Simulation summary

transition-state theory on rev-vdW-DF2//r2SCAN+rVV10 predicts that the reaction CoCp(CO)2 → C7H4CoO2* + H* (by C-H scission; CoCp(CO)2 = dicarbonyl(cyclopentadienyl)cobalt) at a full inhibitor layer of bis(dimethylamino)dimethylsilane (bound by SiMe2(NMe2)2 → SiC6H17N2* + ½ H2; 1.9 per nm²) on clean Ru(0001) surface (1.57 nm² cell, gas at 10 Pa) (remark: not checked against measurements; an unconfirmed saddle; no path to this product was searched; the inhibitors move aside, over an unknown barrier; with estimated vibrations) has a log10 of the net rate per site in s⁻¹, ignoring competing reactions (150 °C) of -11.8, a log10 of the net rate per site in s⁻¹, ignoring competing reactions (250 °C) of -9.9 and a log10 of the net rate per site in s⁻¹, ignoring competing reactions (350 °C) of -8.5.